Computed values

When YPtP (P-6m2, no. 187) (cell and coordinates from the r²SCAN meta-GGA) is calculated with r²SCAN + Boltzmann transport with a constant mean free path (remark: this method missed its lab check), the apparent carrier concentration from the magnitude of the mean Hall coefficient at 295 K is 2.00 ×10²² cm⁻³ and the Hall mobility per nanometre of carrier mean free path (T = 295 K) is 1.76 cm2/V·s.

We ran HSE06 on r²SCAN+rVV10 geometries on 5-layer WS2 with AbA BaB AcA CbC BcB stacking (stacking notation starts at the bottom, capitals mark anions) (remark: not checked against measurements) and found that its calculated VBM–CBM gap is 1.66 eV.

We ran RPBE//r²SCAN+rVV10 on the reaction SiH3CH3(g) + H* → SiH2CH3* + H2(g) (exchange with a surface group; the two bonds swap partners) at a surface Ge atom next to Ge on H-covered Si(001)-2×1 (2.36 nm² cell) (remark: not checked against measurements) and found that its E_a (from the adsorbed state) is 1.93 eV, its energy of the activated complex with the isolated reactants taken as zero is 2.13 eV, its ΔE‡_rev (adsorbed products → TS) is 2.19 eV and its overall barrier for reaction and desorption, taken as the largest uphill energy difference from any earlier to any later state is 2.13 eV.

When an isolated neutral As–W atom pair (lowest-energy state found, classical scattering from the repulsive branch, as a function of c.m. collision energy) is calculated with scalar-relativistic r²SCAN (remark: not checked against measurements), the diffusion cross-section Q⁽¹⁾ at E = 100 eV is 4.71 Å², the diffusion cross-section Q⁽¹⁾ at E = 300 eV is 3.01 Å², the diffusion cross-section Q⁽¹⁾ at E = 1000 eV is 1.69 Å² and the diffusion cross-section Q⁽¹⁾ at E = 3000 eV is 0.953 Å².